{"compound": "tungsten cobalt boride W₁₅CoB₁₆", "space_group": "C2", "system": "(010) facet, spin polarization neglected", "method": "r²SCAN", "γ_surf [J/m^2]": 2.71}
{"compound": "intermetallic Mn₂Ga₃(010) slab", "space_group": "Cmmm", "method": "r²SCAN", "remark": "perhaps lowered by a distortion", "γ_surf [J/m^2]": 1.08}
{"compound": "hafnium tin antimonide Hf₂SnSb₃", "space_group": "P-4m2", "system": "(001) facet", "method": "r²SCAN+rVV10", "γ_surf [J/m^2]": 1.09}
{"compound": "Y₄Te₃S₂(001) slab", "space_group": "C2/m", "method": "r²SCAN", "γ_surf [J/m^2]": 0.53}
{"compound": "Mn3Co4Si", "space_group": "I4/mmm", "system": "(116) surface", "method": "r²SCAN", "γ_surf [J/m^2]": 2.50}
{"compound": "lead zirconium ruthenium oxide Pb₁₅Zr₁₆RuO₄₈", "space_group": "P1", "system": "(111) facet", "method": "r²SCAN", "remark": "may be polar", "γ_surf [J/m^2]": 0.82}
{"compound": "intermetallic W₂Mo₃(110) slab", "space_group": "I4/mmm", "method": "r²SCAN", "γ_surf [J/m^2]": 3.22}
{"compound": "titanium vanadium nitride TiVN", "space_group": "P4/nmm", "system": "(001) facet", "method": "r²SCAN", "γ_surf [J/m^2]": 1.84}
{"compound": "SrSeO3", "space_group": "P21/m", "system": "(10-1) surface", "method": "r²SCAN", "γ_surf [J/m^2]": 0.41}
{"compound": "SnGe₄Te₄Se(11-20) slab", "space_group": "R3m", "method": "r²SCAN+rVV10", "γ_surf [J/m^2]": 0.47}
{"compound": "intermetallic LaTiBi₃(100) slab", "space_group": "Pbcm", "method": "r²SCAN+rVV10", "γ_surf [J/m^2]": 0.93}
{"compound": "intermetallic Pd₃Pt₂(001) slab", "space_group": "I4/mmm", "method": "GGA-PBEsol", "γ_surf [J/m^2]": 1.94}
{"compound": "vanadium aluminum nitride V₂AlN", "space_group": "P6₃/mmc", "system": "(10-12) facet", "method": "r²SCAN+rVV10", "γ_surf [J/m^2]": 2.34}
{"compound": "intermetallic Ta₂CuGa₃(11-21) slab", "space_group": "P6₃/mmc", "method": "r²SCAN", "γ_surf [J/m^2]": 1.85}
{"compound": "uranium tin telluride USnTe₄", "space_group": "Imm2", "system": "(015) facet", "method": "r²SCAN+rVV10", "remark": "perhaps lowered by a distortion", "γ_surf [J/m^2]": 0.28}
{"compound": "Sc₇Ag₈PrBa₁₆O₃₂(001) slab", "space_group": "I4/mmm", "method": "r²SCAN", "γ_surf [J/m^2]": 1.16}
{"compound": "Ru₂LaSi₂N(103) slab", "space_group": "I4/mmm", "method": "r²SCAN", "γ_surf [J/m^2]": 1.82}
{"compound": "Ca20Ge9Si3O44", "space_group": "P1", "system": "(11-1) surface", "method": "r²SCAN", "γ_surf [J/m^2]": 0.91}
{"compound": "intermetallic Mg₄MnPd₁₅(001) slab", "space_group": "P4/mmm", "method": "r²SCAN", "γ_surf [J/m^2]": 1.56}
{"compound": "ScO", "space_group": "Pmmn", "system": "(101) surface", "method": "GGA-PBEsol", "γ_surf [J/m^2]": 0.88}
{"compound": "Zr₅Ge₂Sb₂(100) slab", "space_group": "Cmce", "method": "r²SCAN", "γ_surf [J/m^2]": 0.87}
{"compound": "AgGe₂As₃(101) slab", "space_group": "Cc", "method": "r²SCAN", "γ_surf [J/m^2]": 0.50}
{"compound": "GaCa₂SbO₆(11-2) slab", "space_group": "P2₁/c", "method": "r²SCAN", "γ_surf [J/m^2]": 1.58}
{"compound": "europium zinc phosphide Eu₂Zn₂P₃", "space_group": "C2/m", "system": "(001) facet", "method": "r²SCAN+rVV10", "γ_surf [J/m^2]": 0.86}
{"compound": "Be2GeSiP4", "space_group": "I-4", "system": "(102) surface", "method": "r²SCAN+rVV10", "γ_surf [J/m^2]": 1.38}
{"compound": "scandium zinc germanide Sc₂Zn₁₆Ge", "space_group": "R3m", "system": "(21-31) facet", "method": "r²SCAN", "γ_surf [J/m^2]": 1.11}
{"compound": "hafnium titanium nitride HfTi₃N₂", "space_group": "Amm2", "system": "(120) facet", "method": "GGA-PBEsol", "γ_surf [J/m^2]": 2.49}
{"compound": "spinel Rh₂MgO₄(100) slab", "method": "r²SCAN", "γ_surf [J/m^2]": 1.66}
{"compound": "intermetallic Ho₃Tl₅(111) slab", "space_group": "Cmcm", "method": "r²SCAN", "γ_surf [J/m^2]": 0.75}
{"compound": "CdGa2Se2S2", "space_group": "C2", "system": "(100) surface", "method": "r²SCAN+rVV10", "γ_surf [J/m^2]": 0.66}
{"compound": "Mn2Te3O8", "space_group": "C2/c", "system": "(111) surface", "method": "r²SCAN+U", "γ_surf [J/m^2]": 0.40}
{"compound": "CoCaOS(11-21) slab", "space_group": "P6₃mc", "method": "r²SCAN+rVV10", "remark": "may be polar", "γ_surf [J/m^2]": 1.19}